Q: What does r2SCAN give for HgMg6Se3Te4 [R3m]?
A: The formation energy is -1.07 eV/atom.

Q: What does LAK give for TaFeSr2O6 [Fm-3m] (remark: not the ground state; doubtful: it includes the strain energy of another functional's geometry)?
A: The formation energy is -3.03 eV/atom.

Q: What does r2SCAN+SOC give for Cu3Rh2Ba [P6/mmm]?
A: The formation energy is 0.00 eV/atom.

Q: What does HSE06 give for In5N2As3 [Imm2]?
A: The formation energy is -0.04 eV/atom.